Calculated properties

MACE-MPA-0 (machine-learned potential) gives Co₄Si (space group I4/m) (-1.5% strain along the [001] axis, no transverse cell relaxation) a lowest optical phonon at the zone centre (negative if imaginary) of 175.8 cm⁻¹.